Crystal; Symmetry; System; experiment; Method; Formation energy per atom [eV/atom]
monoclinic Be2Si2As3P; C2, no. 5; -; -; r2SCAN; -0.33
ThSn3N; P4/nmm; -; -; r2SCAN+rVV10; -0.76
InAlAs2; R3m; -; -; r2SCAN+rVV10; -0.46
orthorhombic Sn2Be3P4Se; F222, no. 22; -; -; r2SCAN; -0.41
hexagonal BeKAs; P6_3/mmc, no. 194; -; -; r2SCAN+rVV10; -0.54
NaAcS2; R-3m; -; -; r2SCAN+rVV10; -2.10
orthorhombic MnLu2BaO5; Pnma, no. 62; -; -; r2SCAN+U; -3.27
rhombohedral Pt3La8Te5; R-3m, no. 166; -; -; r2SCAN; -1.61
Fe2TiO5; Cc; -; Fe2TiO5 (pseudobrookite, Cmcm): formation enthalpy -1753.5 kJ/mol (298 K); r2SCAN+U; -2.28
monoclinic AlZrMg2B8; Pm, no. 6; -; -; r2SCAN; -0.36
monoclinic NbTaBaO6; P2/m, no. 10; -; -; r2SCANh; -3.22
hexagonal ZnMgNa2P2; P-6m2, no. 187; -; -; r2SCAN; -0.56
Ni2Cu3Zn4Ga; P4/mmm; -; -; r2SCAN; -0.19
tetragonal AlCu2Ge2Si2BAs8; P-4, no. 81; -; -; HSE06; -0.09
trigonal AlGe2Si2As; P3m1, no. 156; -; -; r2SCAN; -0.17
triclinic Al4NiMn; P1, no. 1; NSP calculation; -; r2SCAN; -0.24